In2AlN2As in Imm2 by r²SCAN -> DOS near EF (about ±0.2 eV) 0.018 states/eV per atom
Pb2ZrNbO6 in P4mm by GGA-PBE -> DOS near EF (about ±0.2 eV) 0.300 states/eV per atom
K-Pd-In compound KPdIn in F-43m by SevenNet-0 (machine-learned potential) (remark: without LO-TO splitting) -> top zone-centre optical mode 147 1/cm
Mg-Cu compound MgCu in P4mm by PBE+D3 (remark: doubtful) -> DOS near EF (about ±0.2 eV) 0.324 states/eV per atom
BaCuF4 (barium copper fluoride) in Cmc21 by GGA-PBE -> maximum first-shell Cu–neighbour separation r_max 2.150 angstrom
indium sesquioxide in C2/m by GGA-PBE (remark: doubtful: it includes the strain energy of another functional's geometry) -> relative energy E_rel (reference: Ia-3 structure) 107.6 meV per atom
YScGaN3 (yttrium scandium gallium nitride) in Imm2 by WC (remark: doubtful: it includes the strain energy of another functional's geometry) -> formation energy per atom -1.51 eV atom⁻¹
ordered Cd0.5Zn0.5Te in P3m1 by PET-OMat-S+D3(BJ) (machine-learned potential) -> average volume per atom 31.4 Å^3/atom
VWGe2Si2 in P4/mmm, -1% (001) biaxial strain by SevenNet-0 (machine-learned potential) -> strain energy 2.169 meV per atom, direction-averaged in-plane stress σip (positive for tension) -2.495 GPa
ZrGeSiO6 in P2 by mBJ -> theoretical minimum direct band gap 6.592 eV
ordered In0.5Ga0.5As in P3m1 by PW91 -> formation energy per atom -0.27 eV atom⁻¹
beta-sodium disulfide in P63/mmc by GGA-PBE (remark: doubtful) -> static dielectric constant 8.1